Computed values

The reaction O-H* + O-Sn(NMe2)3* → (O)2Sn(NMe2)2* + HNMe2 (later ligand exchange; following O-H* + Sn(NMe2)4 → O-Sn(NMe2)3* + HNMe2; the grafted Sn is bonded to one O of the surface) on dimerized silicon (100)-(2×1) whose dimers each carry one hydrogen atom and one OH group, the latter always on the same side of the row (1.18 nm² supercell) was studied in r2SCAN+rVV10, where its outward dipole change Δμ per cell (TS − initial surface) equals 0.28 e Å, its net charge on the reacting O atom from Hirshfeld population analysis of the transition state equals -0.39 e, its net charge on the reacting H atom from Hirshfeld population analysis of the transition state equals 0.07 e, its net charge on the reacting Sn atom from Hirshfeld population analysis of the transition state equals 0.73 e and its net charge on the reacting N atom from Hirshfeld population analysis of the transition state equals -0.08 e.